DFT results

With PBEsol, we obtain for random substitution of silicon by antimony in NiSi (Pnma, no. 62) (defect-to-lattice-site ratio 12.0:100, corresponding to 24% of the silicon positions) (remark: a cell changed shape, which a film might not allow) a typical nearest-neighbour Sb–Sb separation of 3.18 Å, a typical interatomic distance from antimony to the closest silicon atom of 2.93 Å, a typical interatomic distance from antimony to the closest nickel atom of 2.45 Å, a typical nearest-neighbour Si–Si separation of 2.75 Å, a typical interatomic distance from silicon to the closest nickel atom of 2.28 Å and a typical nearest-neighbour Ni–Ni separation of 2.56 Å.